DFT results

[DD-r²SCAN] monoclinic hafnium oxide (P2₁/c), Re substitutional on Hf, total magnetic moment 1 μB for q = -4 and 0 μB for q = -5 (remark: an unsure charge correction; the host also self-traps holes; such values missed their lab check): photoluminescence linewidth at 0 K for recombination of a valence-band hole with the defect in charge state -5 = 0.47 eV